Calculated properties

At the DD-r2SCANH with spin-orbit coupling level, Sr₂In₂SnS₇ (#11) shows a calculated band gap of 1.88 eV. At the r2SCAN+rVV10 level, CuAu2AsTe4 (I-42m) shows a density of 7.51 g/cm³, an energy above competing phases of 121 meV/atom, a cohesive energy of 3.05 eV/atom and a states at Fermi level of 0.41 per eV per atom. At the r2SCAN+rVV10 level, orthorhombic perovskite CdSnO₃ shows a shear modulus of 84 GPa and a Young's modulus of 220 GPa. According to r2SCAN, Zr₈O₃N₂ (#12) has a product of λ and the phonons' mean square energy in r2SCAN of 287 meV² and a logarithmic mean energy of the phonons that couple in r2SCAN of 23.2 meV. According to Boltzmann equation in r2SCAN+rVV10, CuGa5Te8 (P-42m) has a share of the lattice thermal conductivity that is tunnelling between modes at 300 K by the Boltzmann equation in r2SCAN of 1.91 %, a ratio of the best direction's lattice thermal conductivity to the worst's at 300 K by the Boltzmann equation in r2SCAN of 1.30, a lattice thermal conductivity in its worst direction at 300 K by the Boltzmann equation in r2SCAN of 3.94 W/(m K), a mean width of the phonons, as a share of their frequency, at 300 K by the Boltzmann equation in r2SCAN of 1.23 % and a mean lattice thermal conductivity at 300 K by the Boltzmann equation in r2SCAN of 4.71 W/(m K). At the r2SCAN level, CuIn2AsS2 (I-4m2) shows a free path beyond which half of the heat is carried at 300 K by the Boltzmann equation in r2SCAN of 113.7 nm and a share of the heat-carrying phonons' scattering that is by four-phonon collisions at 300 K by the Boltzmann equation in r2SCAN of 18.7 %. At the r2SCAN+DMFT at 600 K with a fixed double counting level, Fe₇Rh (#229) shows a daylight transmittance of a metal's 10 nm film by DMFT of 18 %, a paramagnet's gap in DMFT's optics of 0.0 eV, a weight of the conductivity under 0.5 eV by DMFT, as a share of the bands' of 59 %, an absorption coefficient at 5000 nm by DMFT of 38.0 per μm, a reflectance at 5000 nm by DMFT of 88 % and a solar absorptance of a flat surface by DMFT of 28.1 %. At the r2SCAN level, TiAlGe (#141) shows a density of 5.19 g/cm³, an energy above competing phases of 46 meV/atom, a cohesive energy of 4.50 eV/atom and a states at Fermi level of 0.39 per eV per atom.